Computed values

r2SCAN meta-GGA run on sodium neptunium vanadium nitride (Na3Np2VN6) in C2/m finished: neptunium 6d occupation number per atom = 1.8, mean energy of the filled neptunium 6d states measured from the valence band edge = -3.94 eV, neptunium 5f occupation number per atom = 3.7, mean energy of the filled neptunium 5f states measured from the valence band edge = -1.85 eV, vanadium 3d occupation number per atom = 3.2, mean energy of the filled vanadium 3d states measured from the valence band edge = -2.36 eV
r2SCAN meta-GGA run on lanthanum silver nitride (La4AgN) in Pmmn finished: lanthanum 5d occupation number per atom = 2.0, occupied La 5d band center relative to the Fermi level = -1.30 eV, lanthanum 4f occupation number per atom = 0.1, occupied La 4f band center relative to the Fermi level = -1.90 eV, silver 4d occupation number per atom = 9.7, occupied Ag 4d band center relative to the Fermi level = -5.03 eV
r2SCAN meta-GGA run on Li14Mn2S9 in P-3 finished: manganese 3d occupation number per atom = 5.4, mean energy of the filled manganese 3d states measured from the valence band edge = -2.19 eV, sulfur 3p occupation number per atom = 5.3, mean energy of the filled sulfur 3p states measured from the valence band edge = -2.18 eV
r²SCAN+rVV10 run on GaBa2GeN in P21/m finished: barium 5p occupation number per atom = 5.9, mean energy of the filled barium 5p states measured from the valence band edge = -13.29 eV, gallium 4s occupation number per atom = 1.1, mean energy of the filled gallium 4s states measured from the valence band edge = -6.75 eV, gallium 4p occupation number per atom = 1.8, mean energy of the filled gallium 4p states measured from the valence band edge = -3.02 eV
r²SCAN+rVV10 run on calcium aluminum telluride (CaAl2Te4) in P4/nbm finished: aluminum 3p occupation number per atom = 1.8, tellurium 5s occupation number per atom = 1.7, mean energy of the filled tellurium 5s states measured from the valence band edge = -10.54 eV, tellurium 5p occupation number per atom = 4.6, mean energy of the filled tellurium 5p states measured from the valence band edge = -2.05 eV
r²SCAN+rVV10 run on PoO3H2 in P212121 finished: polonium 6p occupation number per atom = 1.7, mean energy of the filled polonium 6p states measured from the valence band edge = -4.39 eV, oxygen 2p occupation number per atom = 5.0, mean energy of the filled oxygen 2p states measured from the valence band edge = -2.70 eV, hydrogen 1s occupation number per atom = 0.3, mean energy of the filled hydrogen 1s states measured from the valence band edge = -5.86 eV
r2SCAN meta-GGA run on KGaC2O6 in R-3 finished: potassium 3p occupation number per atom = 6.0, mean energy of the filled potassium 3p states measured from the valence band edge = -10.97 eV, gallium 4s occupation number per atom = 0.5, mean energy of the filled gallium 4s states measured from the valence band edge = -7.85 eV, gallium 4p occupation number per atom = 0.9, mean energy of the filled gallium 4p states measured from the valence band edge = -6.10 eV
r2SCAN meta-GGA run on intermetallic FeCo in Imma finished: iron 3d occupation number per atom = 6.7, occupied Fe 3d band center relative to the Fermi level = -3.19 eV, cobalt 3d occupation number per atom = 7.7, occupied Co 3d band center relative to the Fermi level = -3.01 eV